With GGA-PBEsol, we obtain for SnGeSe<sub>4</sub> (No. 112) a direction-averaged hole mass m<sub>h</sub> (harmonic mean) of 0.210 m0, a Voigt–Reuss–Hill shear modulus of 8.89 GPa, a polycrystalline Young's modulus (Hill) of 23.45 GPa, a C11 of 34.68 GPa and a C12 of 6.65 GPa.
Calculations on Cs<sub>2</sub>CdCl<sub>2</sub>Br<sub>2</sub> (No. 139) with SOGGA (remark: doubtful) yield a direction-averaged hole mass m<sub>h</sub> (harmonic mean) of 2.508 m0.
Calculations on Be2Si2PSb3 (C2) with r2SCAN-L yield a direction-averaged hole mass m<sub>h</sub> (harmonic mean) of 0.232 m0.
With HSE06 hybrid DFT, we obtain for HgMn<sub>3</sub>S<sub>2</sub>Te<sub>2</sub> (No. 8) a direction-averaged hole mass m<sub>h</sub> (harmonic mean) of 0.309 m0 and a max. atomic spin moment m<sub>s</sub> of 4.554 μB.
Calculations on MgGa2Se4 (R-3m) with mTASK yield a direction-averaged hole mass m<sub>h</sub> (harmonic mean) of 0.903 m0.
With optB88-vdW, we obtain for CsKYInCl6 (R3) (remark: doubtful) a direction-averaged hole mass m<sub>h</sub> (harmonic mean) of 1.121 m0.
With MVS, we obtain for Rb<sub>3</sub>TaTe<sub>2</sub>Po<sub>2</sub> (No. 42) a direction-averaged hole mass m<sub>h</sub> (harmonic mean) of 0.857 m0.
With SOGGA, we obtain for HgMg<sub>4</sub>STe<sub>4</sub> (No. 160) a direction-averaged hole mass m<sub>h</sub> (harmonic mean) of 0.200 m0.
With r2SCAN meta-GGA, we obtain for InSn<sub>3</sub>C<sub>3</sub>N (No. 6) a direction-averaged hole mass m<sub>h</sub> (harmonic mean) of 0.225 m0.
Calculations on SnZnSe<sub>2</sub> (No. 160) with rev-vdW-DF2 yield a direction-averaged hole mass m<sub>h</sub> (harmonic mean) of 0.351 m0, a Voigt–Reuss–Hill shear modulus of 13.71 GPa, a polycrystalline Young's modulus (Hill) of 34.88 GPa, a C11 of 71.37 GPa and a C12 of 23.94 GPa.
With GGA-PBEsol, we obtain for CaMgPH (No. 129) a direction-averaged hole mass m<sub>h</sub> (harmonic mean) of 0.798 m0, a Voigt–Reuss–Hill shear modulus of 32.01 GPa, a polycrystalline Young's modulus (Hill) of 78.64 GPa, a C11 of 122.5 GPa and a C12 of 15.65 GPa.
With r2SCAN+D3(BJ), we obtain for SiGe<sub>3</sub>S<sub>6</sub>Se<sub>2</sub> (No. 1) a direction-averaged hole mass m<sub>h</sub> (harmonic mean) of 1.733 m0, a highest zone-center phonon frequency of the computed cell of 551.4 cm-1 and a ΔH<sub>mix</sub> relative to Si<sub>2</sub>S<sub>3</sub>Se (Cm) and Ge<sub>2</sub>S<sub>3</sub>Se (Cm) of 2.791 meV per atom.
Calculations on TiAsPS<sub>6</sub> (No. 146) with DFT-LDA yield a direction-averaged hole mass m<sub>h</sub> (harmonic mean) of 1.116 m0.
Calculations on MgCdIn4O8 (F-43m) with GGA-PBEsol (remark: doubtful) yield a direction-averaged hole mass m<sub>h</sub> (harmonic mean) of 8.699 m0.
Calculations on Be<sub>2</sub>Zn<sub>4</sub>Se<sub>4</sub>STe (No. 1) with r2SCAN meta-GGA yield a direction-averaged hole mass m<sub>h</sub> (harmonic mean) of 0.389 m0.
Calculations on Lu<sub>2</sub>S<sub>2</sub>Te (No. 71) with PBEsol+D3(BJ) yield a direction-averaged hole mass m<sub>h</sub> (harmonic mean) of 0.301 m0.
Calculations on LiRhSe<sub>2</sub> (No. 166) with MS0 yield a direction-averaged hole mass m<sub>h</sub> (harmonic mean) of 1.883 m0 and a median photon energy of the optical transitions of 3.041 eV.
Calculations on In<sub>5</sub>P<sub>4</sub>Sb (No. 82) with BEEF-vdW yield a direction-averaged hole mass m<sub>h</sub> (harmonic mean) of 0.084 m0.
With GGA-PBEsol, we obtain for Rb5ClI4 (Immm) a direction-averaged hole mass m<sub>h</sub> (harmonic mean) of 1.247 m0, a Voigt–Reuss–Hill shear modulus of 5.73 GPa, a polycrystalline Young's modulus (Hill) of 14.76 GPa, a ν<sub>VRH</sub> of 0.287 and a longitudinal sound speed in the polycrystalline material of 2.334 km/s.
Calculations on Ba<sub>2</sub>AuP (No. 225) with r2SCAN meta-GGA yield a direction-averaged hole mass m<sub>h</sub> (harmonic mean) of 0.266 m0.
Calculations on CsLiZnSe<sub>2</sub> (No. 119) with r2SCAN meta-GGA yield a direction-averaged hole mass m<sub>h</sub> (harmonic mean) of 0.634 m0.
Calculations on NaGaIn<sub>2</sub>I<sub>6</sub> (No. 148) with mBEEF yield a direction-averaged hole mass m<sub>h</sub> (harmonic mean) of 2.266 m0.
With HSE06 hybrid DFT, we obtain for Ca<sub>4</sub>PAsI<sub>2</sub> (No. 10) a direction-averaged hole mass m<sub>h</sub> (harmonic mean) of 0.662 m0, a Voigt–Reuss–Hill shear modulus of 21.12 GPa, a polycrystalline Young's modulus (Hill) of 52.38 GPa, a ν<sub>VRH</sub> of 0.240, a longitudinal sound speed in the polycrystalline material of 4.182 km/s and an isotropic aggregate V<sub>S</sub> of 2.445 km/s.
With r2SCAN meta-GGA, we obtain for BaSn<sub>2</sub>S<sub>3</sub> (No. 164) a direction-averaged hole mass m<sub>h</sub> (harmonic mean) of 0.388 m0.
With r2SCAN meta-GGA, we obtain for CuAl2Se3I (Cm) a direction-averaged hole mass m<sub>h</sub> (harmonic mean) of 1.098 m0.
With r2SCAN meta-GGA, we obtain for BaMgS<sub>2</sub>O<sub>8</sub> (No. 148) a direction-averaged hole mass m<sub>h</sub> (harmonic mean) of 2.867 m0.
Calculations on Mg<sub>2</sub>SnS<sub>3</sub>O (No. 8) with GGA-PBEsol yield a direction-averaged hole mass m<sub>h</sub> (harmonic mean) of 0.464 m0, a Voigt–Reuss–Hill shear modulus of 14.55 GPa, a polycrystalline Young's modulus (Hill) of 39.12 GPa, a ν<sub>VRH</sub> of 0.344 and a longitudinal sound speed in the polycrystalline material of 4.437 km/s.
Calculations on Mn2As5P3 (P1) with r2SCAN+rVV10 yield a direction-averaged hole mass m<sub>h</sub> (harmonic mean) of 1.277 m0 and a ΔH<sub>mix</sub> relative to MnP<sub>4</sub> (P-1) and MnAs<sub>4</sub> (P-1) of 47.40 meV per atom.
Calculations on PbSn<sub>4</sub>S<sub>5</sub> (No. 166) with vdW-DF2 (remark: doubtful: the gap is so narrow that the bands may be inverted) yield a direction-averaged hole mass m<sub>h</sub> (harmonic mean) of 0.109 m0.
Calculations on Hg<sub>2</sub>SiSe<sub>3</sub>S (No. 1) with GGA-PBEsol yield a direction-averaged hole mass m<sub>h</sub> (harmonic mean) of 0.629 m0, a Voigt–Reuss–Hill shear modulus of 18.50 GPa, a polycrystalline Young's modulus (Hill) of 47.20 GPa, a highest zone-center phonon frequency of the computed cell of 473.1 cm-1, a ΔH<sub>mix</sub> relative to Hg<sub>2</sub>SiS<sub>4</sub> (I-4) and Hg<sub>2</sub>SiSe<sub>4</sub> (I-4) of 1.936 meV per atom and a ν<sub>VRH</sub> of 0.276.
Calculations on InB4PSb2As2 (P1) with GGA-PBEsol yield a direction-averaged hole mass m<sub>h</sub> (harmonic mean) of 0.247 m0, a Voigt–Reuss–Hill shear modulus of 78.22 GPa, a polycrystalline Young's modulus (Hill) of 187.8 GPa, a highest zone-center phonon frequency of the computed cell of 655.0 cm-1, a ΔH<sub>mix</sub> relative to InB<sub>4</sub>PSb<sub>4</sub> (I-4) and InB<sub>4</sub>PAs<sub>4</sub> (I-4) of 23.53 meV per atom and a ν<sub>VRH</sub> of 0.200.
With r2SCAN meta-GGA, we obtain for SiC3O8 (C2) (remark: doubtful) a direction-averaged hole mass m<sub>h</sub> (harmonic mean) of 2.802 m0.